According to DFT (PBEsol), NaLiS2 (space group P3m1) (-0.75% biaxial strain in the (0001) plane) has a hole effective mass mh* harmonically averaged over directions of 1.399 m_0, an energy difference ΔE with respect to the unstrained lattice of 0.810 meV atom⁻¹ and an average in-plane normal stress (+ tensile, − compressive) of -0.673 GPa. At the PBE+D3(BJ) level, dibismuth triselenide (Bi2Se3) (space group #62) (-3% (010) biaxial strain) (remark: doubtful) shows a hole effective mass mh* harmonically averaged over directions of 0.532 m_0. As measured, unstrained Bi2Se3 (R-3m) has a hole mass of 0.125 m_e. At the DFT (PBEsol) level, ordered In0.25Ga0.75P0.5As0.5 (space group #25) (-0.5% (001) biaxial strain) shows a hole effective mass mh* harmonically averaged over directions of 0.112 m_0, an energy difference ΔE with respect to the unstrained lattice of 0.454 meV atom⁻¹ and an average in-plane normal stress (+ tensile, − compressive) of -0.571 GPa. According to DFT (PBE), Ge2SiN4 (space group #9) (remark: doubtful) has a hole effective mass mh* harmonically averaged over directions of 1.338 m_0. At the DFT (PBEsol) level, ordered Ba0.5Ca0.5TiO3 (space group #123) (+0.5% (001) biaxial strain) (remark: doubtful) shows a hole effective mass mh* harmonically averaged over directions of 1.177 m_0. According to DFT (PBEsol), ordered In0.5Al0.5Sb (space group #115) (uniaxial [001] strain of +1.6%) has a hole effective mass mh* harmonically averaged over directions of 0.080 m_0, an energy difference ΔE with respect to the unstrained lattice of 0.991 meV atom⁻¹ and a tension-positive uniaxial stress of 0.734 GPa. At the DFT (PBE) level, InGaO3 (space group #148) (strained +1.12% in shear between [1-100] and [11-20]) (remark: doubtful) shows a hole effective mass mh* harmonically averaged over directions of 1.710 m_0. According to r2SCAN meta-GGA, TiGeSi2O8 (space group Immm) (-1% biaxial strain in the (100) plane) has a hole effective mass mh* harmonically averaged over directions of 1.405 m_0, an energy difference ΔE with respect to the unstrained lattice of 2.949 meV atom⁻¹ and an average in-plane normal stress (+ tensile, − compressive) of -4.938 GPa.